cubic Laves phase Al2Lu (Fd-3m) (r2SCAN structure) was studied in DFT-PBEsol, where its mean Fermi velocity equals 4.99 ×10⁵ m/s. Within HSE06 on r2SCAN geometries, an O atom (bonded to 1 Ga and 2 Zn; to 1 In, 1 Ga and 1 Zn without the defect; 2.39 Å from the defect) at an O vacancy (charge +2; the missing O was bonded to 2 In and 2 Zn; nearest metals Zn at 1.8 Å, Zn at 2.1 Å, In at 2.3 Å, In at 2.7 Å and Ga at 3.3 Å) in amorphous In-Ga-Zn-O (In:Ga:Zn = 2:1:1) (remark: such values missed their lab check; a learned potential made the glass; includes a lasting rearrangement of the glass) is found to have a quadrupole coupling C_Q of ¹⁷O of -4.35 MHz. the gas-phase ligand exchange Mo(CH2CHCH2)Cp(CO)2 + AlH3 → MoH(CH2CHCH2)(CO)2 + AlH2Cp was studied in PBE0-D3(BJ)//ωB97X-D3(BJ) (remark: not checked against measurements), where its reaction enthalpy at 298 K equals 195.1 kJ/mol. Within r2SCAN+rVV10, NO on H-terminated 4H-SiC(0001), all top-layer Si dangling bonds capped by H (1.02 intact molecules per nm²) (remark: at best metastable, as a reacted form is lower in r2SCAN+rVV10) is found to have a deformation energy of the surface of 0.00 eV, a deformation energy of the adsorbate of 0.00 eV, an interaction energy of the deformed adsorbate and surface of -0.09 eV, a nonlocal dispersion term of the adsorption energy of -0.07 eV, a zero-point energy change on adsorption of 0.01 eV and a highest harmonic wavenumber of the adsorbate of 1946 cm-1.